Compound & Symmetry & Case & Method & Remark & Surface energy [J/m2] \\
\hline
BaInGeH(10-17) surface & R-3m, No. 166 & - & r²SCAN+rVV10 & - & 0.55 \\
LiCd$_{2}$InTe$_{4}$(1 1 0) surface & I-42m, No. 121 & - & r²SCAN+rVV10 & - & 0.40 \\
Ba$_{3}$PtN(1 0 -1) surface & P2$_{1}$/c, No. 14 & - & r²SCAN+rVV10 & perhaps lowered by a distortion & 0.46 \\
MgI(10-13) surface & P-3m1, No. 164 & - & r²SCAN+rVV10 & perhaps lowered by a distortion & 0.21 \\
2H-CdI$_{2}$(10-13) surface & P-3m1, No. 164 & - & r²SCAN+D4 & - & 0.17 \\
Ba$_{3}$Si$_{4}$H$_{2}$(11-23) surface & R-3m, No. 166 & - & r²SCAN+rVV10 & - & 0.50 \\
BaPt$_{2}$(3 3 1) surface & Fd-3m, No. 227 & - & DFT-PBE & - & 0.88 \\
Th$_{3}$Si$_{2}$(2 0 1) surface & P4/mbm, No. 127 & - & DFT-PBE & - & 1.26 \\
cubic RbCaF$_{3}$(1 0 0) surface & - & - & DFT-r2SCAN & - & 0.45 \\
AlOF(1 0 0) surface & P2$_{1}$/c, No. 14 & - & DFT-r2SCAN & - & 0.74 \\
BaGaGeH & P3m1 & (01-11) surface & r²SCAN+rVV10 & may be polar & 1.01 \\
Li$_{2}$Sr$_{3}$Rh$_{7}$(01-12) surface & R-3m, No. 166 & - & DFT-r2SCAN & - & 1.22 \\
MgZnSe2 & P-4m2 & (001) surface & r²SCAN+rVV10 & - & 0.15 \\
LiBaCuGe(0 0 1) surface & P2$_{1}$/m, No. 11 & - & DFT-PBE & - & 0.55 \\
SrS$_{2}$(1 0 1) surface & I4/mcm, No. 140 & - & r²SCAN+rVV10 & - & 0.75 \\
ThRu$_{3}$B$_{2}$(10-10) surface & P6/mmm, No. 191 & - & DFT-PBE & - & 2.15 \\
Y$_{5}$In$_{3}$(0001) surface & P6$_{3}$/mcm, No. 193 & - & DFT-r2SCAN & - & 1.02 \\
Ir3In2Ga2 & P4/mmm & (103) surface & DFT-r2SCAN & - & 1.25 \\
BeAl$_{2}$O$_{4}$(11-20) surface & P-3m1, No. 164 & - & DFT-r2SCAN & - & 2.08 \\
demicheleite-(Cl) (BiSCl) & Pnma, No. 62 & (1 0 1) facet & r²SCAN+rVV10 & - & 0.31 \\
AcBO$_{3}$(1 1 0) surface & P2$_{1}$/m, No. 11 & - & DFT-r2SCAN & - & 0.65 \\
LaScRu$_{4}$(0001) surface & P-3m1, No. 164 & - & DFT-PBE & - & 1.17 \\
HfNF(0 0 1) surface & Pmmn, No. 59 & - & r²SCAN+D4 & - & 0.22 \\
LaPtP(0001) surface & P6$_{3}$/mmc, No. 194 & - & DFT-r2SCAN & - & 1.46 \\
CuKrBr(0 0 1) surface & P4/nmm, No. 129 & - & r²SCAN+D4 & - & 0.05 \\
CaC2-type LuC$_{2}$(1 1 0) surface & - & - & DFT-PBE & - & 0.66 \\
NaTh$_{4}$Ni$_{4}$(0 0 1) surface & Pmmn, No. 59 & - & r²SCAN+rVV10 & - & 0.28 \\
tetragonal CsN$_{3}$(1 1 2) surface & - & - & r²SCAN+rVV10 & - & 0.23 \\
Ca2InN & Cmcm & (001) surface & r²SCAN+rVV10 & - & 0.82 \\
Ba$_{2}$Rh$_{3}$In(10-11) surface & R-3m, No. 166 & alt. termination & DFT-r2SCAN & - & 0.72 \\
PdTl$_{2}$(2 1 1) surface & I4/mcm, No. 140 & - & r²SCAN+rVV10 & - & 0.75 \\
ZnAl$_{2}$Rh$_{2}$O$_{7}$(11-20) surface & R3m, No. 160 & - & DFT-r2SCAN & - & 2.03 \\